DFT results

- ordered Ta0.5Nb0.5B (space group #166), on the lattice of TaNbC2: DFT (PBE) basal-plane resistivity scaling figure of merit (ρ0λ) 17.57 10⁻¹⁶ Ω m², c-axis resistivity scaling figure of merit (ρ0λ) 17.75 10⁻¹⁶ Ω m²